First-principles data

Si(100)-(2×1), with one OH and one H on each dimer, and every OH on the same side of the row, etch step (*Si)2(*SiH)Si(OH) + HCl(g) → (*Si)(*SiH)SiCl(OH) + *SiH (HCl breaking the Si-Si back bond), 1.18 nm² cell | rev-vdW-DF2//r²SCAN+rVV10 (remark: not checked against measurements) | reactant adsorption energy before reaction (negative means binding) -0.52 eV | E(product) − E(separated reactants) -0.43 eV | E_rxn at the lowest-energy site found, separated reactants → product -0.53 eV
(101)-oriented alpha-cristobalite SiO2 with a silanol number of 4.9 OH/nm2 (all single silanols), reaction O-SiH2I* + NH2 → O-SiHI* + NH3 (hydrogen abstraction by a radical; following O-H* + SiH2I2 → O-SiH2I* + HI; the grafted Si is bonded to one O of the surface), 1.63 nm² surface cell | HSE06-D3(BJ)//r²SCAN+rVV10 (remark: not checked against measurements; no other adsorption site was searched) | E_ads before reaction (negative = bound) -0.60 eV